Computed values

* NiFe4W [F-43m]: r2SCAN main component Vzz of the EFG tensor at W 0.00 ×10²¹ V/m², main component Vzz of the EFG tensor at Fe -6.58 ×10²¹ V/m², η of the EFG at Fe 0.00, main component Vzz of the EFG tensor at Ni 0.00 ×10²¹ V/m²
* Sn2Y4Ge [C2/m]: r2SCAN main component Vzz of the EFG tensor at Sn 19.0 ×10²¹ V/m², η of the EFG at Sn 0.46, main component Vzz of the EFG tensor at Ge 10.8 ×10²¹ V/m², η of the EFG at Ge 0.16, size of the Ge NMR quadrupolar coupling CQ 51.4 MHz, highest Ge NQR frequency 8.55 MHz